Computed values

According to DFT (PBE), nitrogen replacing oxygen (N_O) (5-fold site) in rhombohedral BST50 (space group R3m, #160) (with 8.33% nitrogen) has a computed largest Eg near the Fermi energy of 0.709 eV and a computed HOMO-LUMO gap of 0.000 eV. As measured, Ba0.5Sr0.5TiO3 (alloy, Pm-3m) has an optical gap of 3.05 eV (film, spin-coated at 5500 rpm on Si, annealed at 850 C, Tauc plot from reflectance).